compound	space group	case	method	remark	result
ordered Na0.5Li0.5YO2	No. 4	-	PBE0@PBE	-	theoretical widest gap near the Fermi level 6.753 eV; theoretical gap between filled and empty levels 6.753 eV
Sc2VN3	-	(10-10)-oriented slab, film thickness ~8 Å, {211}-oriented with respect to the parent cubic axes	DFT (PBE)	-	lattice constant a 3.082 Å; lattice constant b 7.556 Å; mean distance to the nearest neighbour 2.043 Å; height between the outermost atoms 6.851 Å
LuAlO3	No. 140	-	DFT (PBE)	-	highest zone-centre vibration of the computed cell 778.7 cm⁻¹
ordered Hf0.25Ti0.25Zr0.5O2	No. 2	-	MACE-MPA-0 (machine-learned potential)	-	formation energy -3.44 eV/atom
ordered Cd0.2Zn0.8Se(100) surface	No. 119	8.0 Å thick film	PET-OMat-S (machine-learned potential)	-	surface energy 0.28 J/m2
Li4CdP2(11-20) surface	No. 166	10.9 Å thick film	r2SCAN meta-GGA	doubtful: it includes the strain energy of another functional's geometry	surface energy 0.56 J/m2
CoNiGeSi	P21/m	-	DFT (PBEsol)	-	density of states within about 0.2 eV of the Fermi level 0.397 states/eV per atom
ordered Mg2Si0.5Ge0.5	No. 123	-	PET-MAD-S 1.6 (machine-learned potential)	-	shear modulus (Hill average) 47.69 GPa; Young's modulus (Hill average) 112.2 GPa; energy of mixing from Mg2Ge and Mg2Si in the Fm-3m structure -0.315 meV/atom; Poisson's ratio (Hill average) 0.176; longitudinal speed of sound in a polycrystal 6.869 km/s; transverse speed of sound in a polycrystal 4.306 km/s
HfZrTiN3	No. 156	-	DFT (PBE)	-	density of states within about 0.4 eV of the Fermi level 0.333 states/eV per atom
ordered In0.5Ga0.25Al0.25Sb0.375As0.625	No. 8	-	DFT (PBE)	-	density 4.991 g/cm³; mean distance to the nearest neighbour 2.583 Å; lattice constant a 28.49 Å; lattice constant b 4.342 Å; lattice constant c 7.522 Å; β of the conventional cell 95.11 °
ordered AlP0.5As0.5(11-20) surface	No. 160	7.9 Å thick film	DFT (PBE)	-	surface energy 0.77 J/m2
ordered NiGe0.5Si0.5(010) surface	No. 26	16.9 Å thick film	DFT (PBEsol)	-	mean distance to the nearest neighbour 2.285 Å; distance between the film's outermost nuclei 15.51 Å; shortest distance between two atoms 2.213 Å
Ge3Hf3N8	No. 174	point defect Bi(Ge), 1 in every 6 substituted	DFT (PBE)	-	substitution energy 2.90 eV
InAlSb2	P-4m2	neutral In-on-Al antisite, 32-atom cell, from the pure elements	MACE-MPA-0 (machine-learned potential)	-	formation energy 0.10 eV
TaWS3Te	No. 156	point defect V(W)⁰, periodic cell with 24 atoms	DFT-LDA	doubtful	density of states within about 0.4 eV of the Fermi level 0.556 states/eV per atom
Rb2ZnNiCl6	No. 147	-	DFT (PBEsol)	-	theoretical gap between filled and empty levels 1.179 eV